DFT (PBEsol) gives SrZn5 (P6/mmm, hexagonal) a density of states within about 0.2 eV of the Fermi level of 0.337 states/eV per atom.